HSE06 predicts that Sn$_2$VTa (space group I4mm) has a min. optical phonon freq. at Γ (imag. as negative) of 50.29 cm⁻¹.